Calculated properties

At the G₀W₀@r²SCAN + r²SCAN relaxation energies level, the B_O defect in B-Nb2O5 (site 8f (2 × Nb, mean bond length 1.94 Å)) (remark: a lower state may be missing; an unsure finite-size correction; the host's gap is unsure; the carriers probably lie mostly on the host's atoms; not converged with the cell's size; not checked against measurements) shows an E(5+/4+) - E_VBM of 3.22 eV.
At the r²SCAN level, interstitial oxygen at the 90° Shockley partial with an gallium core in GaSb (F-43m) (Burgers vector 1/6⟨112⟩, line along ⟨110⟩, glide plane (111), core structure: glide set, with the double-period reconstruction, one defect per 17.3 Å of line) shows a nearest-neighbour distance of O in the bulk, charge state 0 of 1.81 Å, a Löwdin charge of O in the bulk, charge state 0 of -0.79 e and a defect-induced volume change upon relaxation in the bulk, charge 0 of 14.4 Å³.
According to r²SCAN+rVV10, the reaction Zn-O-H* + Zr(NMe2)4 → Zn-O-Zr(NMe2)3* + HNMe2 (next cycle's ligand exchange; following O-H* + ZnMe2 → O-ZnMe* + CH4 and then O-ZnMe* + H2O → O-Zn(OH)* + CH4; the grafted Zn is bonded to one O and one OH of the surface) on α-cristobalite SiO2(101) with 4.9 single silanols per nm² (1.63 nm² cell) has a highest occupied level of the slab relative to the vacuum level before the reaction of -7.45 eV, an E_LUMO − E_vac of the slab before reaction of -1.85 eV and a Δμ⊥ per cell (TS minus unreacted surface, positive toward vacuum) of 0.77 e Å.
At the LAK on r²SCAN geometries level, an O atom (neighbours Ga at 1.85 Å (which has 4 O), Ga at 1.86 Å (5 O), Zn at 2.00 Å (4 O); 1.65 Å from the defect) at an O vacancy (charge +2; the missing O was bonded to 2 Ga and 1 Zn; nearest metals Zn at 1.8 Å, Ga at 2.0 Å, Ga at 2.4 Å, Ga at 3.0 Å and Zn at 3.2 Å) in amorphous oxide of Ga and Zn in the atomic ratio 1:1 (remark: such values missed their lab check; a learned potential made the glass) shows a C_Q (e²qQ/h) of ¹⁷O of 5.65 MHz and an electric-field-gradient (EFG) asymmetry η of 0.58.
According to PBE0-D3(BJ) on r²SCAN+rVV10 geometries, the reaction Al-O + H2S → Al-SH + H-O of one molecule with one Al-O bond in vitreous LaAlO3 (at a representative 1.76 Å Al–O bond, with the attacked Al coordinated by 4 O, and the leaving O by 2 Al and 1 La at 120° and 134° to that bond) (remark: a learned potential made the glass; the molecule falls apart with no barrier; the attacked bond doesn't fully break) has a calculated band gap Eg of the simulation cell (Γ point, product) of 5.71 eV.
At the r²SCAN on r²SCAN+rVV10 geometries level, a surface Si atom (bonded to 3 N, and to N of the adsorbate; 0.4 Å above the adsorbate-free surface's top heavy atom; one of 2 alike) beside intact adsorbed Hf(NMe2)4 on bare β-Si3N4(10-10) (coverage 0.76 per nm²) (remark: at best metastable, as a reacted form is lower; a bond of the surface opens) shows a ground-state q_Bader(Si) of 3.07 e and an atoms-in-molecules (AIM) charge on Si with the core vacancy present and its charge counted of 3.01 e.
At the ωB97X-D3(BJ) level, the product complex of the gas-phase ligand exchange PtH2(MeCp)(CH3) + AlH3 → PtH3(MeCp) + AlH2(CH3) (spin-zero state) shows a ΔS(298 K, 1 bar) relative to separated reactants of -142.9 J/(mol K), a r_Pt–Al (extra reactant–reactant bond) of 2.75 Å, a Mayer bond index of the additional Pt–Al bond joining the two reactants of 0.35 and a Hirshfeld fragment charge (first reactant) of 0.16 e.
At the HSE06 level, the Ti_Hf defect in zircon-type HfSiO4 (charge -1, spin 1/2, about D2d symmetry, nucleus: Si with 4 O at 1.61 to 1.63 Å, 3.6 Å from the atom with the most spin, mean of 4 alike) (remark: the isotropic part lacks core polarization) shows a smallest-magnitude principal value of the ²⁹Si hyperfine tensor of 0.54 MHz, a median-magnitude eigenvalue of A(²⁹Si) of 0.72 MHz and a silicon-29 hyperfine interaction along the principal axis of strongest coupling of 1.41 MHz.
According to r²SCAN, the Cu-C pair (Cu on Ru's site and interstitial C) in RuAl (Pm-3m) (CsCl type structure, 108-site supercell) (remark: not checked against measurements) has a binding energy of the lowest-energy configuration found (positive = attractive) of -0.074 eV.
According to RPBE//r²SCAN+rVV10, the reaction HBr(g) → Br(surface) + 1/2 H2(g) on Br/Pd(111) with 1.3 Br atoms nm⁻² adsorbed on the originally clean surface (0.79 nm² surface cell) (remark: r2SCAN+rVV10 missed its lab check; its electronic state is in doubt; r2SCAN+rVV10's magnetism here may be an artefact) has a mean energy change of the reaction on going from zero to this coverage of -0.83 eV.
At the r²SCAN level, a Ga atom (bonded to 4 O; 2.79 Å from the defect) at an O vacancy holding one H (charge +1; as H on metal; the missing O was bonded to 3 Ga; nearest metals Ga at 1.6 Å, Ga at 2.8 Å, Ga at 2.9 Å, In at 3.1 Å and Ga at 3.5 Å) in amorphous oxide of In and Ga in the atomic ratio 1:2 (remark: not checked against measurements; a learned potential made the glass; without the cell's charged background, about 0.2 eV higher per unit of positive charge; with the core hole its sign may differ) shows a Ga 1s XPS binding energy shift (initial-state approximation) referenced to the mean of all Ga sites in the defect-free film of -0.07 eV and an initial-state ΔBE(Ga 1s) vs. the same atom without the defect of -0.08 eV.
At the r²SCAN level, the Cr_i defect in ferroelectric SrBi2Ta2O9 (remark: a lower state may be missing) shows a Cr site-projected magnetic moment inside the PAW augmentation sphere, defect charge +5 of 0.99 Bohr magnetons, a Cr site-projected magnetic moment inside the PAW augmentation sphere, defect charge +4 of 1.75 Bohr magnetons, a Cr site-projected magnetic moment inside the PAW augmentation sphere, defect charge +3 of 2.47 Bohr magnetons, a Cr site-projected magnetic moment inside the PAW augmentation sphere, defect charge +2 of 2.83 Bohr magnetons and a Cr site-projected magnetic moment inside the PAW augmentation sphere, defect charge +1 of 2.67 Bohr magnetons.
According to r²SCAN+rVV10 with HSE06 band edges, interstitial Au in wurtzite CdSe (P63mc) (in the growth that favours it most, with chemical potentials relative to the elements of 0 eV for Au) (remark: a lower state may be missing; not checked against measurements) has a formation energy (charge +1, Fermi level at VBM) of 0.23 eV and a defect formation energy E^f for a mid-gap Fermi level of 1.02 eV.
According to r²SCAN on r²SCAN+rVV10 geometries, S-doped 2H-MoTe2 (P63/mmc) with 1% of Te sites substituted (2.6×10²⁰ cm⁻³) (layered bulk, periodic dopants (q = 0), undoped r2SCAN+rVV10 cell, w/o SOC) (remark: not checked against measurements) has a folding-corrected conduction band slope dE/dk relative to the undoped band's, at the energy one electron per dopant would fill up to of 0.98, a fraction of spectral weight remaining in the unfolded conduction band at the one-electron-per-dopant filling level of 99 %, a projection of the conduction band onto S atoms at the Fermi energy for one electron per dopant atom of 0.1 % and a contribution of the replaced host atom to the conduction band before doping, at the Fermi level for one electron per dopant of 0.2 %.
At the r²SCAN level, an In atom (bonded to 6 O at 2.06 to 2.46 Å) in amorphous oxide of In and Zn in the atomic ratio 1:2 (no defects, quench #7) (remark: such values missed their lab check, which had only other elements; a learned potential made the glass) shows a ¹¹⁵In quadrupolar coupling constant C_Q of -269 MHz and an electric-field-gradient (EFG) asymmetry η of 0.02.
At the dielectric-dependent r²SCAN hybrid on r²SCAN geometries level, Al on Ga's site at the Ga core of the 90° Shockley partial in GaAs (F-43m) (Burgers vector 1/6⟨112⟩, line along ⟨110⟩, glide plane (111), core structure: glide set, with the double-period reconstruction, one defect per 16.0 Å of line) (remark: the same calculation in r2SCAN missed its lab check in Si) shows a binding energy to the dislocation in charge state 0 (positive = attractive) of 0.03 eV.
At the r²SCAN ΔSCF on HSE06 geometries level, an added N atom (bonded to 1 H at 1.01 Å and 2 Si at 1.69 to 1.70 Å; 5.9 Å into the amorphous SiO2 from the other interface) at an O vacancy with added NH (charge 0; 6.3 Å into the amorphous SiO2 from the interface) in a stack of amorphous SiO2 on amorphous InGaZnO4 (model 2) (remark: atoms' shifts narrowly missed their lab check; one small model of the interface) shows a N 1s peak position (binding energy, amorphous InGaZnO4 VBM at zero, calibrated to one experimental peak) of 396.46 eV.
According to harmonic transition-state theory on optB88-vdW//rev-vdW-DF2, the surface reaction MoF6_ads → MoF5_ads + F_ads on Mo(321) with 5.4 × 10¹⁴ cm⁻² of preadsorbed CH3 (surface cell area 1.11 nm²) (remark: the same calculation in rev-vdW-DF2 missed its lab check on clean surfaces' barriers; it may split as it lands; may be too fast, as any rise to the separated fragments isn't counted; further bonds break past the saddle) has a log10 k_fwd (s⁻¹) at 200 °C of 12.5, a log10 k_fwd (s⁻¹) at 300 °C of 12.5 and a log10 k_fwd (s⁻¹) at 400 °C of 12.5.
At the HSE06 level, the Fe_Ga-Li_Ga complex in wurtzite GaN (charge -1, spin 3, about Cs symmetry, nucleus: N with 1 Fe at 1.88 Å, 2 Ga at 1.90 Å and 1 Li at 2.00 Å, 1.88 Å from the atom with the most spin) (remark: a state with opposed spins is lower; not HSE06's ground state) shows a spin-up minus spin-down p occupation in the atom's PAW sphere of 0.177 electrons.
At the r²SCAN level, substitutional Co on Ti sites at the (101) twin boundary of C54-TiSi2 (1 solute atom per 0.80 nm², axes chosen with a < b < c) (remark: not checked against measurements) shows a segregation energy at the most stable site, relative to a substitutional site in bulk TiSi2 (negative = favorable segregation) of -0.14 eV.
At the rev-vdW-DF2 level, H atom adsorbed on Ru(0001) at a B precoverage of 23.6 nm⁻² (surface cell area 1.02 nm²) (remark: the layer has a lower arrangement that the search missed; the search may have missed a lower arrangement of the layer) shows a shortest adsorbate-to-substrate H–B bond distance of 1.35 Å.
At the rev-vdW-DF2 level, gaseous Zr(C6H10NO)2(NEt2)2 (C6H10NO has SMILES CN=C(C)C=C(C)[O-]) (from the crystal with space group C2/c, Z = 2 per primitive cell) shows a harmonic wavenumber of the lowest-frequency vibrational mode of 27 cm^-1.
According to r²SCAN ΔSCF on r²SCAN+rVV10 geometries, an O atom (in C9H21O3Ti; bonded to C and Ti, and to Al of the surface; one of 2 alike) of the adsorbed product of the step O-H* + Ti(OiPr)4 → O-Ti(OiPr)3* + iPrOH on chlorinated α-Al2O3(0001), with 5.1 terminal Cl and 5.1 bridging OH per nm² (coverage 0.73 per nm²) (remark: not checked against measurements; the product may have lower forms) has an O 1s XPS binding-energy shift w.r.t. O bonded to C and Ti in gas-phase Ti[OCH(CH3)2]4 of 2.42 eV, an initial-state part of the O 1s shift (relative to O bonded to C and Ti in gaseous Ti(OiPr)4) of 3.26 eV and a final-state (screening) part of the O 1s shift (relative to O bonded to C and Ti in gaseous Ti(OiPr)4) of -0.84 eV.
At the r²SCAN-D4/SMD//B3LYP-D4 with 12 explicit outer waters level, [Ti(H2O)6]^3+ + SO4^2- = [Ti(SO4)(H2O)5]^+ + H2O (aqueous) (ligand, in any protonation state: sulfate) (remark: the same calculation in ωB97M-V/SMD missed its lab check; the method's mean absolute error on like measurements is 2.9 log units) shows a log K for binding at 25 °C of 6.0.
At the r²SCAN+rVV10 level, a short-circuited W(110)/wurtzite Al0.67Sc0.33N(0001)/W(110) capacitor (8 cation planes thick, ordered alloy with zigzag chains of the rarer cation, bcc W strained to fit the film, abrupt single-domain model, with 1/3 N removed for each outermost cation at its top interface, polarized toward the top interface) (remark: not checked against measurements) shows a change in the top electron barrier on going from the stoichiometric to the off-stoichiometric interface of -0.36 eV.
At the r²SCAN level, the Ir_N defect in Nb4N3 (I4/mmm) (most stable of the symmetry-inequivalent sites) (remark: not checked against measurements) shows a solution energy of Ir relative to bulk Ir and N2 of 7.02 eV.
At the DD-r²SCAN level, the P_Si-V_Si complex in zinc-blende SiGe (ordered alloy, total magnetic moment 2 μB for q = -1 and 1 μB for q = -2) (remark: the same atoms are lower as another defect; the spin is unsure) shows an E(1-/2-) - E_VBM of 0.84 eV and an E_CBM - E(1-/2-) of 0.26 eV.
At the LAK on r²SCAN geometries level, an O atom (bonded to 1 Ga and 3 Zn; 3.53 Å from the defect) at an O vacancy with one H 2.4 Å away (charge -1; as H on metal; the missing O was bonded to 3 Ga; the metals nearest to the vacant site are Ga at 1.4 Å, Zn at 2.0 Å, Ga at 2.3 Å, Zn at 3.0 Å and Ga at 3.2 Å) in amorphous multicomponent oxide with In, Ga and Zn cations in a mole ratio of 1:2:1 (remark: such values missed their lab check; a learned potential made the glass; metals trap two of the electrons, and in HSE06 such forms are almost never as stable as charge +1) shows a C_Q (e²qQ/h) of ¹⁷O of -2.06 MHz.
At the ωB97M-V//ωB97X-D3(BJ) level, the HfI4···SiCl3 pre-reaction complex for gas-phase abstraction leading to HfI3 + SiCl3I (doublet state) (remark: not checked against measurements; strong spin-orbit coupling is left out) shows an enthalpy at 298 K with respect to the infinitely separated reactants of -31.5 kJ mol⁻¹.
According to r²SCAN+rVV10 with HSE06 band edges + a hydrogenic model with r²SCAN's band mass, the Si_Ga defect in GaAlSb2 (P-4m2) (ordered alloy, under the most favorable growth conditions for the defect, Δμ_Si = 0 eV and Δμ_Ga = -0.41 eV relative to the elemental phases) (remark: not checked against measurements) has a formation energy (charge 0, Fermi level at VBM) of 1.21 eV.
At the r²SCAN+rVV10//rev-vdW-DF2 level, SiHF(ads) → SiF(ads) + H(ads) on CoSi2(110) with mixed Co/Si termination (remark: not checked against measurements) shows a reaction energy with each species adsorbed separately of -0.68 eV.
According to RPBE on rescaled r²SCAN geometries, an additional C atom in a-Al60Ti40 (in one cell, at the most stable site, with nearby atoms Al 2.04, Ti 2.06, Ti 2.06, Al 2.08, Ti 2.19, Ti 2.23 Å away, without zero-point energy) (remark: not checked against measurements; a learned potential made the glass) has a per-atom solution energy at the ground-state site, relative to diamond of -1.13 eV.